With HSE06, we obtain for a PtSbTe(001) slab (P2_13) (6.5 Å thick film) (remark: doubtful: the cells may differ in a second way, such as a distortion that only some of them made, so their differences needn't come from the stated change) an average DOS within approximately ±0.2 eV of the Fermi level of 0.694 states/eV per atom. Calculations on RbCdIrCl6 (P312) with HSE06 yield a ΔH_f of -1.22 eV atom⁻¹. Calculations on the (100) surface of Zr3SiO (Cmcm) (7.0 Å film) with HSE12s yield an average DOS within approximately ±0.2 eV of the Fermi level of 0.556 states/eV per atom. With PBEsol, we obtain for an ordered Sc0.5In0.5N(11-20) slab (P3m1) (8.9 Å thick film) a surface energy γ of 1.54 J/m2. With HSE06, we obtain for a Ti4C2SbP(11-20) slab (P-6m2) (7.9 Å thick film) a calculated VBM–CBM gap of 0.00 eV. Calculations on the (100) surface of BaPt2Zn4 (P42/mnm) (11.8 Å film) with LDA yield an average DOS within approximately ±0.2 eV of the Fermi level of 0.342 states/eV per atom. Calculations on an Y dopant on a Nb site (7-fold site) in Nb5Se4 (I4/m) (sublattice concentration 1/15) with HSE06 (remark: doubtful: it includes the strain energy of another functional's geometry) yield a ΔE_sub of -0.96 eV. Calculations on a Rh dopant on a Ru site in NaRuF6 (R-3) (sublattice concentration 1/4) with DD-r²SCANH yield a calculated E_LUMO − E_HOMO of 5.872 eV, a M_tot per cell of 11 μ_B and a maximum local spin moment of 2.472 μ_B.